When CuBeAlSi2S7 (P31) is calculated with DD-r2SCANH with spin-orbit coupling, the excess of the least direct gap over the band gap by DD-r2SCANH is 0.00 eV.
We ran DD-r2SCANH with spin-orbit coupling on BiInHf2O8 (P2) and found that its excess of the least direct gap over the band gap by DD-r2SCANH is 0.01 eV.
When Al5Zn4Mg6Na5S20 (#8) is calculated with DD-r2SCANH with spin-orbit coupling, the excess of the least direct gap over the band gap by DD-r2SCANH is 0.00 eV.